DFT results

compound & space group & system & theory & remark & calculated smallest direct gap [eV] \\
\hline
(010)-oriented laurionite-type HIOPb surface & - & 8.3 Å thick layer & HSE06 hybrid DFT & - & 3.728 \\
(100)-oriented tetragonal intermetallic RbMgBi surface & P4/nmm, #129 & 9.9 Å thick layer & WC & - & 0.483 \\
(001)-oriented monoclinic Ge₂MgO₆Sn surface & C2/c, #15 & 5.4 Å thick layer & DFT (PBEsol) & - & 3.124 \\
orthorhombic lutetium bismuth oxide LuBiO₃ & Pnma, #62 & - & r2SCAN meta-GGA & - & 3.338 \\
(110)-oriented monoclinic lutetium zirconium oxide Lu₂Zr₂O₇ surface & C2/m, #12 & 16.3 Å thick layer & HISS & - & 5.752 \\
(11-20)-oriented rhombohedral AsClSr₂ surface & R-3m, #166 & 4.5 Å thick layer & HSE06 hybrid DFT & - & 1.784 \\
(010)-oriented monoclinic As₃CuGe₂ surface & Cc, #9 & 11.9 Å thick layer & HSEsol & doubtful: the gap is so narrow that the bands may be crossed or inverted & 0.585 \\
monoclinic AsO₆SbU & Cm, #8 & isolated sheet, 2-layer slab & HISS & - & 3.513 \\
(100)-oriented monoclinic ClHORb₂ surface & P2₁/m, #11 & 12.5 Å thick layer & sX-LDA & - & 4.493 \\
LaCO & C2/m & - & DFT (PBEsol) & - & 2.883 \\
(100)-oriented monoclinic ordered Cs₀.₆Rb₀.₄I surface & C2/m, #12 & 22.9 Å thick layer & r2SCAN meta-GGA & - & 3.542 \\
BNbO4 & F-43m & (110) surface, 8.1 Å film & DFT (PBEsol) & - & 0.852 \\